Q: What does transition-state theory with Eckart tunneling on PW6B95-D3(BJ)//ωB97X-D3(BJ) give for the reaction of Ru(cymene)(tmm) with CH3 in the gas phase to form Ru(cyclo[C(CH(CH3)2)CHCHC(CH2)CHCH])(tmm) + CH4 (cymene: p-cymene, tmm: trimethylenemethane) (remark: not checked against measurements)?
A: The log10 of the rate constant in cm³ molecule⁻¹ s⁻¹ (100 °C, high-pressure limit) is -18.0, the log10 of the rate constant in cm³ molecule⁻¹ s⁻¹ (200 °C, high-pressure limit) is -17.2, the log10 of the rate constant in cm³ molecule⁻¹ s⁻¹ (300 °C, high-pressure limit) is -16.7 and the log10 of the rate constant in cm³ molecule⁻¹ s⁻¹ (400 °C, high-pressure limit) is -16.2.

Task: estimate the transition-state theory with Eckart tunneling on r2SCAN-D4//ωB97X-D3(BJ) result for the gas-phase protolysis NbCp(CO)4 + HI → NbI(CO)4 + CpH (remark: the same calculation in ωB97M-V missed its lab check on rates).
Answer: log10 of the rate constant in cm³ molecule⁻¹ s⁻¹ (100 °C, high-pressure limit) -29.7, log10 of the rate constant in cm³ molecule⁻¹ s⁻¹ (200 °C, high-pressure limit) -26.4, log10 of the rate constant in cm³ molecule⁻¹ s⁻¹ (300 °C, high-pressure limit) -24.2 and log10 of the rate constant in cm³ molecule⁻¹ s⁻¹ (400 °C, high-pressure limit) -22.7

Task: estimate the transition-state theory with Eckart tunneling on ωB97M-V//ωB97X-D3(BJ) (ωB97X-V for some structures) result for the gas-phase ligand-exchange reaction MoBr4 + Al(CH3)3 → Mo(CH3)Br3 + Al(CH3)2Br (remark: not checked against measurements; in ωB97M-V at 300 °C it's limited by collisions, so only an upper bound; one step's saddle wasn't found in DFT; overstated, as the saddle lies below the reactants).
Answer: log10 of the rate constant in cm³ molecule⁻¹ s⁻¹ (100 °C, high-pressure limit) -9.6, log10 of the rate constant in cm³ molecule⁻¹ s⁻¹ (200 °C, high-pressure limit) -9.5, log10 of the rate constant in cm³ molecule⁻¹ s⁻¹ (300 °C, high-pressure limit) -9.6 and log10 of the rate constant in cm³ molecule⁻¹ s⁻¹ (400 °C, high-pressure limit) -9.9

Task: estimate the transition-state theory with Eckart tunneling on ωB97M-V//ωB97X-D3(BJ) result for the protonolysis channel of the gas-phase MoI4 + HN(CH3)2 reaction leading to Mo(N(CH3)2)I3 + HI (remark: this method missed its lab check on rates).
Answer: log10 of the rate constant in cm³ molecule⁻¹ s⁻¹ (100 °C, high-pressure limit) -18.2, log10 of the rate constant in cm³ molecule⁻¹ s⁻¹ (200 °C, high-pressure limit) -17.3, log10 of the rate constant in cm³ molecule⁻¹ s⁻¹ (300 °C, high-pressure limit) -16.6 and log10 of the rate constant in cm³ molecule⁻¹ s⁻¹ (400 °C, high-pressure limit) -16.1

Task: estimate the transition-state theory with Eckart tunneling on PBE0-D3(BJ)//ωB97X-D3(BJ) result for the oxidative addition reaction Mo(CH2CHCHCH2)2 + SiH2Cl2 → Mo(CH2CHCHCH2)2(SiH2Cl)Cl in the gas phase (remark: the same calculation in ωB97M-V missed its lab check on rates; in ωB97M-V at 300 °C it's limited by collisions, so only an upper bound; needs a change of spin, so may be far slower; another path, which needs no crossing of spins, may set the rate; overstated, as the saddle lies below the reactants; may be far slower at low pressure).
Answer: log10 of the rate constant in cm³ molecule⁻¹ s⁻¹ (100 °C, singlet path, high-pressure limit) -9.6, log10 of the rate constant in cm³ molecule⁻¹ s⁻¹ (200 °C, singlet path, high-pressure limit) -9.5, log10 of the rate constant in cm³ molecule⁻¹ s⁻¹ (300 °C, singlet path, high-pressure limit) -9.5 and log10 of the rate constant in cm³ molecule⁻¹ s⁻¹ (400 °C, singlet path, high-pressure limit) -9.6